Crystal  Space group  System  Theory  Result
Se2 Te4 Zr3  P-3m1  (0001) plane strained biaxially by -0.75%  r²SCAN+D3(BJ)  lattice parameter along the a axis 3.878 Å; cell length c 19.79 Å; crystallographic density D_x 6.068 g/cm3; ⟨d_NN⟩ 2.826 Å; shortest Se–neighbor distance in the first coordination shell 2.711 Å; longest Se–neighbour distance in the first coordination sphere 2.711 Å
Pb4SnS3Se2  I4/mmm  at 4 GPa  r2SCAN meta-GGA  lattice parameter along the a axis 4.179 Å; cell length c 29.50 Å; crystallographic density D_x 7.746 g/cm3; ⟨d_NN⟩ 2.913 Å; shortest Pb–neighbor distance in the first coordination shell 2.898 Å; longest Pb–neighbour distance in the first coordination sphere 3.034 Å